Simulation summary

r²SCAN gives In at the Ge position (site 2 of 3) in Ge3BrI5 in P3m1 (doped with 8.33% indium) (remark: doubtful: the moment doesn't fit the electron count, so bands are partly filled on this k-mesh) a net spin magnetic moment per cell of 0.778 μ_B and a maximum spin magnetic moment on a single atom of 0.244 μ_B.